DFT results

crystal & symmetry & case & functional & phonon frequency at which cumulative κ$_{lat}$ reaches 50% of the total [cm-1] & phonon frequency at which cumulative κ$_{lat}$ reaches 90% of the total [cm-1] \\
\hline
phenakite-type lithium selenate & - & at T = 600 K & r2SCAN & 44 & 117 \\
cubic Sn$_{3}$As$_{4}$ & P-43m, cubic & at T = 300 K & r2SCAN+rVV10 & 42 & 82 \\
Ca2NBr & R-3m & at 600 K & r2SCAN & 84 & 235 \\
K3NpO4(O2) & P21/c & at 300 K & r2SCAN & 42 & 540 \\
tetragonal LiGeBO$_{4}$ & I-4, tetragonal & at T = 300 K & r2SCAN & 86 & 168 \\
calcite-type magnesium carbonate & - & at T = 600 K & r2SCAN & 156 & 284 \\
orthorhombic KGe$_{3}$As$_{3}$ & Pnma, orthorhombic & at T = 300 K & r2SCAN+rVV10 & 45 & 109 \\
tetragonal GaPSe$_{4}$ & I-4, tetragonal & at T = 300 K & r2SCAN+rVV10 & 38 & 85 \\
triclinic MgAuF$_{5}$ & P-1, triclinic & at T = 300 K & r2SCAN & 55 & 320 \\
A15 Mo3Ge & Pm-3n & at 300 K & r2SCAN & 123 & 219 \\
Ag3VSe2S2 & Cmm2 & at 300 K & r2SCAN+rVV10 & 18 & 50 \\
orthorhombic Sm$_{2}$SiO$_{4}$Se & Pbcm, orthorhombic & at T = 300 K & r2SCAN & 53 & 245 \\
CoAs2 & P21/c & at 600 K & r2SCAN & 93 & 205 \\
monoclinic CuSnF$_{6}$ & C2/c, monoclinic & at T = 300 K & r2SCAN & 54 & 174 \\
bcc Fe & Im-3m & at 300 K & r2SCAN & 182 & 248 \\
monoclinic AgGaTeS & Cc, monoclinic & at T = 300 K & r2SCAN+rVV10 & 25 & 111 \\
monoclinic MgBe$_{2}$Te$_{3}$ & Cc, monoclinic & at T = 600 K & r2SCAN+rVV10 & 47 & 106 \\
orthorhombic K$_{2}$LiInBi$_{2}$ & Ibam, orthorhombic & at T = 300 K & r2SCAN+rVV10 & 23 & 77 \\
monoclinic CaLa$_{2}$Se$_{4}$ & P2/m, monoclinic & at T = 600 K & r2SCAN+rVV10 & 45 & 105 \\
cubic trinickel silicide (Ni$_{3}$Si) & Pm-3m, cubic & at T = 300 K & r2SCAN & 109 & 235 \\
monoclinic KMgMnCl$_{6}$ & C2/c, monoclinic & at T = 300 K & r2SCAN+U+rVV10 & 36 & 125 \\
orthorhombic HgBeS$_{2}$ & Pna2$_{1}$, orthorhombic & at T = 300 K & r2SCAN & 30 & 189 \\
delafossite palladium cobalt oxide & R-3m, rhombohedral & at T = 300 K & r2SCAN+U & 119 & 287 \\
orthorhombic GaRhS$_{3}$ & Pnma, orthorhombic & at T = 300 K & r2SCAN & 60 & 128 \\
Dy2O2(SO4) & C2/c & at 300 K & r2SCAN & 76 & 368 \\
BaY2Te4 & Cmcm & at 300 K & r2SCAN+rVV10 & 42 & 114 \\
tetragonal La$_{2}$Hf$_{2}$O$_{5}$Te$_{2}$ & I4/mmm, tetragonal & at T = 300 K & r2SCAN+rVV10 & 53 & 177 \\
rhombohedral Ca$_{2}$Hf$_{7}$O$_{16}$ & R-3, rhombohedral & at T = 600 K & r2SCAN & 61 & 152 \\
trigonal Ca$_{9}$O$_{2}$F$_{14}$ & P-3, trigonal & at T = 300 K & r2SCAN & 61 & 177 \\
Y2SiO4(CO3) & P-1 & at 300 K & r2SCAN & 70 & 197 \\
MgMnSbO6 & P-31c & at 300 K & r2SCAN+U & 77 & 165 \\
CaSnO3 & R-3 & at 300 K & r2SCAN & 66 & 200 \\